Simulation summary

- reaction AlH2(acac)* → AlH(acac)* + H* on Ru(0001), acac: acetylacetonate: non-spin-polarized r2SCAN+rVV10//rev-vdW-DF2 (remark: the same calculation in rev-vdW-DF2 missed its lab check; these minima needn't be the lowest) forward activation energy from the local minimum immediately preceding the transition state 0.069 eV, intrinsic reverse barrier from the local minimum adjoining the transition state on the product side 0.028 eV
- reaction ring-C6* → chain-C6* on δ-Ni2Si(100), chain-C6: a chain of bare carbon atoms, ring-C6: a ring of bare carbon atoms: non-spin-polarized r2SCAN+rVV10//rev-vdW-DF2 in VASP (remark: the same calculation in rev-vdW-DF2 missed its lab check; these minima needn't be the lowest) forward activation energy from the local minimum immediately preceding the transition state 0.268 eV, intrinsic reverse barrier from the local minimum adjoining the transition state on the product side 0.827 eV
- reaction CH3CHNCH3* → CH3CNCH3* + H* on RuAl(100): non-spin-polarized r2SCAN+rVV10//rev-vdW-DF2 in VASP (remark: the same calculation in rev-vdW-DF2 missed its lab check; these minima needn't be the lowest) forward activation energy from the local minimum immediately preceding the transition state 0.449 eV, intrinsic reverse barrier from the local minimum adjoining the transition state on the product side 0.457 eV
- dissociation of adsorbed BH2 into adsorbed BH and H on Ir(111): non-spin-polarized r2SCAN+rVV10//rev-vdW-DF2 (remark: the same calculation in rev-vdW-DF2 missed its lab check; these minima needn't be the lowest) forward activation energy from the local minimum immediately preceding the transition state 0.031 eV, intrinsic reverse barrier from the local minimum adjoining the transition state on the product side 0.437 eV